Simulation summary

Si0.5Ge0.5(100)-2×1:H (one per dimer atom) + O (0.8 per nm²), recoil ejection of SiO from the surface, SiO with its shared ligands kicked outward normal to the surface, its Si bonded to 3 surface Ge atoms and its O atoms making 1 bonds to surface Si, Si 2.83 Å under the uppermost atom, 1.22 nm², 0 K by r2SCAN meta-GGA -> mean d_Si-Ge to the surface prior to the kick 2.39 Å, bond length d_O–Si to the substrate before the impulse 1.65 Å, pre-kick Si-O bond length in the group 1.65 Å, sum of Bader charges over the group's atoms prior to recoil -0.48 e